Task: estimate the r2SCAN+U result for triclinic Ti₆O₁₁ (P1̄).
Answer: depth of the opposite-spin VBM below the overall VBM 0.20 eV and energy separation between the spin-up and spin-down conduction band minima 0.07 eV

Q: What does r2SCAN+rVV10 shifted to the HSE06 gap give for trigonal GaGeAsS (P3m1)?
A: The computed absorption onset relative to the band gap is 0.14 eV, the photon energy at which the direct absorption coefficient reaches 10 μm⁻¹ is 2.70 eV, the linear absorption coefficient (direct transitions, 589 nm) is 2.2 per μm and the ideal solar conversion efficiency of a 0.5 micron thick PV cell without phonon-assisted absorption is 25.3 %.

Task: estimate the r2SCAN+rVV10 result for tetragonal RaSnF₄ (P4/nmm).
Answer: splitting of the top two valence bands 0.00 eV

Task: estimate the r2SCAN result for trigonal KMgCoH₆ (P312).
Answer: band gap pressure coefficient 20.8 meV/GPa, computed change in band gap per unit volumetric strain -0.68 eV, computed a_V (lowest direct gap) -0.72 eV and modulus of hydrostatic compression 32.6 GPa